Calculated properties

Task: estimate the r2SCAN meta-GGA result for the orthorhombic Ag2BiSbSe4 (110) surface (Imma, #74) (5.7 Å thick film).
Answer: CBM depth below vacuum 3.51 eV

Q: What does r2SCAN meta-GGA give for the (100) surface of CaPtAuAl2 (P4/nmm) (6.4 Å film)?
A: The average distance from each atom to its closest neighbor is 2.626 Å, the distance between the top and bottom atomic planes of the slab is 4.701 Å and the minimum atomic pair distance r_min is 2.455 Å.

Task: estimate the HSEsol result for the tetragonal CrGeO4 (110) surface (I41md, #109) (6.6 Å thick film).
Answer: magnetization M 0.33 μ_B/atom

Q: What does PET-OMAD-S (machine-learned potential) give for hexagonal Y3RuGa3Ge2 (P-62m, #189)?
A: The volume per atom is 19.1 Å^3/atom.